## Ti5Sb (space group Cmmm)
DFT-r2SCAN results
density: 5.61 g/cm³
energy above competing phases: 29 meV/atom
cohesive energy: 4.59 eV/atom
states at Fermi level: 0.89 per eV per atom

## beta-SnSe
r2SCAN+rVV10 results
density: 6.21 g/cm³
energy above competing phases: 20 meV/atom
cohesive energy: 3.54 eV/atom
experiment: SnSe (Pnma): density = 6.18 g/cm³ (theoretical (fully dense) density), cohesive energy = 619 kJ/mol (heats of formation)

## ordered chalcopyrite SnZnP$_{2}$
r2SCAN+rVV10 results
density: 4.57 g/cm³
energy above competing phases: -32 meV/atom
cohesive energy: 3.33 eV/atom
experiment: density = 4.53 g/cm³ (chalcopyrite, from lattice constants)

## chalcopyrite SnCdAs$_{2}$
DFT-r2SCAN results
density: 5.58 g/cm³
energy above competing phases: -63 meV/atom
cohesive energy: 2.72 eV/atom
experiment: density = 5.72 g/cm³ (chalcopyrite)

## Cu$_{4}$Sc$_{3}$Ge$_{4}$ (space group Immm, orthorhombic)
DFT-r2SCAN results
density: 6.52 g/cm³
energy above competing phases: -38 meV/atom
cohesive energy: 4.54 eV/atom
states at Fermi level: 0.19 per eV per atom

## CaInO2Cl (space group C2/m)
DFT-r2SCAN results
density: 4.06 g/cm³
energy above competing phases: 31 meV/atom
cohesive energy: 4.67 eV/atom

## AlFeF$_{5}$ (space group Immm, orthorhombic)
r2SCAN+U results
density: 3.57 g/cm³
energy above competing phases: 16 meV/atom

## IrZr$_{2}$ (space group I4/mcm, tetragonal)
DFT-r2SCAN results
density: 10.19 g/cm³
energy above competing phases: 33 meV/atom
cohesive energy: 6.90 eV/atom
states at Fermi level: 0.97 per eV per atom